Computed values

MgZnSn2O6 in R3, on the lattice of CdZnSn2O6
functional: vdW-DF-C09
computed band gap: 1.64 eV